Computed values

CCSD(T)//ωB97X-D3(BJ) gives the gas-phase dissociative electron attachment e⁻ + SnCl3(OMe) → SnCl2(OMe)⁻ + Cl (remark: not checked against measurements) a thermochemical threshold energy at 0 K of -0.23 eV. CCSD(T)//ωB97X-D3(BJ) gives the gas-phase dissociative electron attachment e⁻ + SbMe2(NEtMe) → SbMe(NEtMe) + CH3⁻ (remark: not checked against measurements) a thermochemical threshold energy at 0 K of 2.39 eV. ωB97M-V//ωB97X-D3(BJ) gives the gas-phase dissociative ionization e⁻ + Pt(CO)3(py) → Pt(CO)2(py) + CO⁺ + 2 e⁻ (py: pyridine) (remark: not checked against measurements) a thermochemical threshold energy at 0 K of 14.85 eV. CCSD(T)//ωB97X-D3(BJ) gives the gas-phase EI fragmentation pathway NbF<sub>5</sub>(NH<sub>3</sub>) + e⁻ → [NbF<sub>5</sub>]⁺ + NH<sub>3</sub> + 2e⁻ (remark: not checked against measurements) a thermochemical threshold energy at 0 K of 14.51 eV.